{"formula": "SiO2", "sg": "P3_121, trigonal", "case": "α-quartz, uniaxial compression along [2-1-10], all other stress components relaxed", "xc": "DFT (PBEsol)", "compressive Cauchy stress at a compressive strain of 20% [GPa]": 9.92}
{"formula": "LiNbO3", "sg": "R3c", "case": "LiNbO3-type structure, in compression along [10-10], other stresses relaxed", "xc": "DFT (PBEsol)", "compressive Cauchy stress at a compressive strain of 12% [GPa]": 25.4, "compressive Cauchy stress at a compressive strain of 14% [GPa]": 30.4, "compressive Cauchy stress at a compressive strain of 16% [GPa]": 35.7}
{"formula": "MoSi2", "sg": "I4/mmm, tetragonal", "case": "C11b-type, [110] compression, transverse and shear stresses relaxed", "xc": "RPBE", "compressive Cauchy stress at a compressive strain of 0.8% [GPa]": 3.36, "compressive Cauchy stress at a compressive strain of 2% [GPa]": 8.71, "compressive Cauchy stress at a compressive strain of 4% [GPa]": 18.5, "compressive Cauchy stress at a compressive strain of 6% [GPa]": 29.2, "compressive Cauchy stress at a compressive strain of 8% [GPa]": 40.6, "compressive Cauchy stress at a compressive strain of 10% [GPa]": 52.7}
{"formula": "TiN", "sg": "Fm-3m", "case": "in compression along [100], other stresses relaxed", "xc": "DFT (PBEsol)", "remark": "past the first instability in r2SCAN", "compressive Cauchy stress at a compressive strain of 14% [GPa]": 186.1, "compressive Cauchy stress at a compressive strain of 16% [GPa]": 234.8, "compressive Cauchy stress at a compressive strain of 18% [GPa]": 289.8, "compressive Cauchy stress at a compressive strain of 20% [GPa]": 353.2, "compressive Cauchy stress at a compressive strain of 22% [GPa]": 420.0, "compressive Cauchy stress at a compressive strain of 24% [GPa]": 481.0}
{"formula": "Cu", "sg": "Fm-3m, cubic", "case": "under [111] uniaxial compressive stress", "xc": "DFT (PBEsol)", "compressive Cauchy stress at a compressive strain of 0.8% [GPa]": 1.92, "compressive Cauchy stress at a compressive strain of 2% [GPa]": 4.85, "compressive Cauchy stress at a compressive strain of 4% [GPa]": 9.91, "compressive Cauchy stress at a compressive strain of 6% [GPa]": 15.0, "compressive Cauchy stress at a compressive strain of 8% [GPa]": 19.7, "compressive Cauchy stress at a compressive strain of 10% [GPa]": 23.9}
{"formula": "LiTaO3", "sg": "R3c, rhombohedral", "case": "LiNbO3-type crystal, [0001] compressive loading, cell otherwise free to relax", "xc": "DFT (PBEsol)", "remark": "past the first instability in r2SCAN", "compressive Cauchy stress at a compressive strain of 14% [GPa]": 31.0, "compressive Cauchy stress at a compressive strain of 16% [GPa]": 35.6, "compressive Cauchy stress at a compressive strain of 18% [GPa]": 39.7, "compressive Cauchy stress at a compressive strain of 20% [GPa]": 43.6, "compressive Cauchy stress at a compressive strain of 22% [GPa]": 47.4, "compressive Cauchy stress at a compressive strain of 24% [GPa]": 50.7}
{"formula": "InP", "sg": "F-43m, cubic", "case": "under [100] uniaxial compressive stress", "xc": "r2SCAN meta-GGA", "compressive Cauchy stress at a compressive strain of 24% [GPa]": 7.06, "compressive Cauchy stress at a compressive strain of 26% [GPa]": 7.16, "compressive Cauchy stress at a compressive strain of 28% [GPa]": 7.18, "compressive Cauchy stress at a compressive strain of 30% [GPa]": 7.30}
{"formula": "Ge", "sg": "Fd-3m, cubic", "case": "under [110] uniaxial compressive stress", "xc": "RPBE", "compressive Cauchy stress at a compressive strain of 0.8% [GPa]": 0.85, "compressive Cauchy stress at a compressive strain of 2% [GPa]": 2.20, "compressive Cauchy stress at a compressive strain of 4% [GPa]": 4.70, "compressive Cauchy stress at a compressive strain of 6% [GPa]": 7.46, "compressive Cauchy stress at a compressive strain of 8% [GPa]": 10.3, "compressive Cauchy stress at a compressive strain of 10% [GPa]": 12.9}